First-principles data

ZrSiC2 (space group P3m1), -1.2% uniaxial deformation along [11-20] by PW91 → direction-averaged hole mass mh (harmonic mean) 0.324 m0